Simulation summary

| Formula | Case | Functional | Remark | Result |
|---|---|---|---|---|
| W substituting for Ni at the Σ5 (310)[001] symmetric tilt grain boundary in NiAl with the CsCl structure | 1 solute atom per 0.78 nm² | r²SCAN | not checked against measurements; the host has moments that may be an artifact | Rice-Wang change in the work of separation per solute atom (negative if embrittling) (solute left where the cleavage finds it) 1.48 eV; change in the work of separation per area (solute left where the cleavage finds it) 0.30 J/m²; free-surface segregation energy from a substitutional site in bulk NiAl (negative if bound) (solute left where the cleavage finds it) 0.02 eV |
| Co at the Σ13 (510)[001] symmetric tilt grain boundary in fcc Cu | one solute atom per 0.98 nm² | r²SCAN | only its sign was checked against measurements | Rice-Wang change in the work of separation per solute atom (negative if embrittling) (solute left where the cleavage finds it) 0.23 eV; change in the work of separation per area (solute left where the cleavage finds it) 0.04 J/m² |
| Mo at the (10-12)[1-210] symmetric tilt grain boundary in hcp Ru | one solute atom per 0.69 nm² | r²SCAN | only its sign was checked against measurements | Rice-Wang change in the work of separation per solute atom (negative if embrittling) (solute at its most stable site on either fracture surface) -0.10 eV; change in the work of separation per area (solute at its most stable site on either fracture surface) -0.02 J/m² |
| Re at the Σ19 (116)[1-10] symmetric tilt grain boundary in bcc Mo | 1 solute atom per 0.61 nm² | r²SCAN | only its sign was checked against measurements | Rice-Wang change in the work of separation per solute atom (negative if embrittling) (solute left where the cleavage finds it) 0.67 eV; change in the work of separation per area (solute left where the cleavage finds it) 0.18 J/m² |